DFT results

Within PBE, PtPd2 in P-3m1 is found to have a calculated density of 14.71 g/cc, a mean distance to the closest neighbouring atom of 2.781 Å, a unit-cell parameter a of 2.787 Å, a lattice parameter c of 6.847 Å and a mean distance between the palladium site and the 12 closest atoms of 2.788 Å.

Within r2SCAN, Ca3Fe2W2O12 in Pm is found to have a largest atomic spin magnetic moment of 4.140 Bohr magnetons.

Mn3InSn in Pnma was studied in PBE, where its unit-cell parameter a equals 7.421 Å, its b lattice parameter equals 5.436 Å and its lattice parameter c equals 8.514 Å.

AsCl5 in P21/c was studied in optB88-vdW, where its cell volume per atom equals 28 Å3/atom.